Calculated properties

bare α-quartz SiO2(0001), closed by siloxane bridges / r²SCAN+rVV10 (remark: a thin slab's edges, which may be those of its other face) / conduction-band minimum (CBM) referenced to vacuum -2.25 eV